Simulation summary

* SrSnO3 (Imma), N substituting for O (3-fold site), 1 in 24: r2SCAN net spin moment of the cell 1 μB, largest spin moment on one atom 0.669 μB
* antifluorite sodium selenide (Fm-3m), Na-site Cd, on 1 of 32 sublattice sites: WC (remark: doubtful: a missing or small moment may come from starting with too little spin, or none) net spin moment of the cell 0.000 μB, largest spin moment on one atom 0.000 μB
* MgZnSe2 (P3m1), neutral Zn vacancy, 36-atom cell: PBE net spin moment of the cell 1.999 μB, largest spin moment on one atom 0.212 μB
* MnRu₃ (P6₃/mmc), neutral antisite Ru on the Mn sublattice, 24-atom simulation cell: PBEsol (remark: doubtful) net spin moment of the cell 0.017 μB, largest spin moment on one atom 0.012 μB
* ordered Ge₀.₁₂₅Si₀.₈₇₅ (Pm), neutral Ge vacancy defect, 32-atom simulation cell: PBEsol (remark: doubtful) net spin moment of the cell 0.222 μB, largest spin moment on one atom 0.042 μB
* InGa₃Se₂S₂ (P3m1), neutral Ga vacancy defect (next to 1 Ga and 3 Se), 32-atom simulation cell: PBE+D4 (remark: doubtful: the moment doesn't fit the electron count, so bands are partly filled on this k-mesh) net spin moment of the cell 0.778 μB, largest spin moment on one atom 0.273 μB
* wurtzite AlN (P63mc), Ge substituting for Al, under -1.5% of biaxial strain in the (0001) plane, 1 in 18: PBEsol+D3(BJ) net spin moment of the cell 0.926 μB, largest spin moment on one atom 0.161 μB
* Mo2SSe3 (P3m1), Sb substituting for Se (site 1 of 3), 1 in 12: HSE06 (remark: doubtful) net spin moment of the cell 0.499 μB, largest spin moment on one atom 0.085 μB
* In₃GaAl₂N₆ (P3m1), N-site C (site 4 of 6), on 1 of 18 sublattice sites: PBE (remark: doubtful) net spin moment of the cell 0.107 μB, largest spin moment on one atom 0.052 μB
* BiSbSe3, neutral Bi-on-Se antisite (next to 3 Bi) in a sheet, under +1.5% of biaxial strain in its plane, 35-atom cell: RPBE (remark: doubtful) net spin moment of the cell 0.346 μB, largest spin moment on one atom 0.073 μB
* ordered AlAs₀.₅P₀.₅ (P3m1), neutral antisite Al on the P sublattice (site 1 of 2), 32-atom simulation cell: r2SCAN (remark: doubtful: the moment doesn't fit the electron count, so bands are partly filled on this k-mesh) net spin moment of the cell 0.625 μB, largest spin moment on one atom 0.063 μB
* Si2N2O (Cmc21), neutral N vacancy, 30-atom cell: LAK net spin moment of the cell 1 μB, largest spin moment on one atom 0.198 μB
* CaMgF₄ (Cmmm), Mg-site Li, on 1 of 4 sublattice sites: revPBE+D3(BJ) net spin moment of the cell 1 μB, largest spin moment on one atom 0.187 μB
* manganese ditelluride (MnTe₂) (Pa-3), Te-site Bi, doped with 12.5% bismuth: HSEsol net spin moment of the cell 15.13 μB, largest spin moment on one atom 4.238 μB
* manganese metavanadate (MnV₂O₆) (C2/m), neutral O vacancy defect (site 3 of 3), 27-atom simulation cell: PBEsol+U net spin moment of the cell 15 μB, largest spin moment on one atom 4.514 μB
* ordered WS₀.₅Se₁.₅ (P3m1), neutral W vacancy defect (next to 6 Se), 24-atom simulation cell: TPSS (remark: doubtful: the moment doesn't fit the electron count, so bands are partly filled on this k-mesh) net spin moment of the cell 0.750 μB, largest spin moment on one atom 0.084 μB
* InGaAl₂O₆ (Cm), neutral Al vacancy defect (site 2 of 2), 30-atom simulation cell: LDA net spin moment of the cell 2.998 μB, largest spin moment on one atom 0.540 μB
* willemite-II silicon nitride, neutral Si vacancy defect, 28-atom simulation cell: rSCAN net spin moment of the cell 4 μB, largest spin moment on one atom 0.509 μB
* lead bromide (PbBr₂), Pb-site Sb in a sheet, doped with 25% antimony: r2SCAN net spin moment of the cell 1 μB, largest spin moment on one atom 0.349 μB
* KTlCr₂F₆ (Fm-3m), Tl-site Pb, on 1 of 4 sublattice sites: revPBE net spin moment of the cell 33 μB, largest spin moment on one atom 3.579 μB
* Ba₂YInTe₅ (P2₁), neutral Ba vacancy defect (site 2 of 2), 36-atom simulation cell: PBE (remark: doubtful: the moment doesn't fit the electron count, so bands are partly filled on this k-mesh) net spin moment of the cell 0.809 μB, largest spin moment on one atom 0.195 μB
* nickel oxide (NiO) (R-3m), neutral O vacancy defect, 28-atom simulation cell: PBE (remark: doubtful) net spin moment of the cell 0.000 μB
* Sc3YAl2N6 (Cm), C substituting for N (site 6 of 6), 5.56% C: r2SCAN net spin moment of the cell 1 μB, largest spin moment on one atom 0.350 μB
* manganese chromite (MnCr₂O₄) (I4₁md), neutral O vacancy defect (site 2 of 2), 28-atom simulation cell: PBEsol net spin moment of the cell 0.000 μB, largest spin moment on one atom 4.250 μB